Calculated properties

1. NaNd4N2I7 (Pna21, #33): r2SCAN+rVV10 volume per atom 32.5 A^3/atom
2. Nb2NiP (niobium nickel phosphide) (P21/m, #11): DFT-r2SCAN volume per atom 14.4 A^3/atom
3. TlAlBr4 (thallium aluminum bromide) (P2/c, #13): r2SCAN+rVV10 volume per atom 33.2 A^3/atom
4. BaSrBiMgO6 (F-43m, #216): DFT-r2SCAN volume per atom 14.1 A^3/atom
5. LiAcNbN3 (lithium actinium niobium nitride) (C2/c, #15): DFT-r2SCAN volume per atom 14.0 A^3/atom
6. intermetallic TiZn12 (I4/mmm, #139): DFT-r2SCAN volume per atom 14.4 A^3/atom
7. CsTi2Br9 (cesium titanium bromide) (P2/c, #13): r2SCAN+rVV10 volume per atom 30.8 A^3/atom
8. Pd2Pt7GaSb2 (palladium platinum gallium antimonide) (Cmmm, #65): DFT-r2SCAN volume per atom 16.5 A^3/atom